{"formula": "ZnSiSe3 (11-20) surface", "sg": "R3c, No. 161", "case": "film thickness 9.7 Å", "xc": "DFT-LDA", "remark": "doubtful: the cells may differ in a second way, such as a distortion that only some of them made, so their differences needn't come from the stated change", "ionization energy [eV]": 5.59}
{"formula": "AlBNP", "sg": "P3m1", "case": "(11-20) surface, 7.9 Å film", "xc": "r²SCAN", "ionization energy [eV]": 5.32}